Simulation summary

We ran rVV10 on a neutral O interstitial (O<sub>i</sub>) in HfN<sub>5</sub>Ti<sub>3</sub>V in Cm, no. 8 (30-atom cell, chemical potentials of the pure elements) (remark: doubtful: it includes the strain energy of another functional's geometry) and found that its energy of formation is 1.44 eV.
We ran HSE06 hybrid DFT on a neutral missing Zr atom (v<sub>Zr</sub>) in Bi<sub>2</sub>GaHf<sub>3</sub>Zr<sub>3</sub> in P-62m, no. 189 (27-atom cell, chemical potentials of the pure elements) (remark: doubtful: it includes the strain energy of another functional's geometry) and found that its energy of formation is 2.80 eV.
We ran DFT (PBEsol) on a neutral missing Cd atom (v<sub>Cd</sub>) in a sheet of Br<sub>6</sub>CdMn<sub>2</sub> (36-atom cell, chemical potentials of the pure elements) and found that its energy of formation is 2.23 eV.
We ran PET-OMat-S (machine-learned potential) on a neutral As vacancy (site 2 of 3) in GaAlAsSb in P1 (36-atom cell, from the pure elements) and found that its energy of formation is 3.31 eV.
We ran PET-OMAD-S (machine-learned potential) on a neutral missing Sn atom (v<sub>Sn</sub>) in NbSnTi<sub>2</sub> in P4/mmm, no. 123 (32-atom cell, chemical potentials of the pure elements) and found that its energy of formation is 3.59 eV.
We ran HSE06 hybrid DFT on a neutral missing Zn atom (v<sub>Zn</sub>) (site 1 of 7) in ordered Mg<sub>0.125</sub>Zn<sub>0.875</sub>O in Cm, no. 8 (32-atom cell, chemical potentials of the pure elements) (remark: doubtful: it includes the strain energy of another functional's geometry) and found that its energy of formation is 6.80 eV.
When a neutral Cr-on-Ni antisite in BaCrNiAs2 in I-4m2 (25-atom cell, from the pure elements) is calculated with DFT (PBEsol) (remark: doubtful), the energy of formation is 0.85 eV.
When a neutral H interstitial (H<sub>i</sub>) in N<sub>2</sub>Nb<sub>3</sub> in R-3c, no. 167 (in the niobium-rich limit, using a cell of 40 atoms) is calculated with PET-OMat-S (machine-learned potential), the energy of formation is -0.03 eV.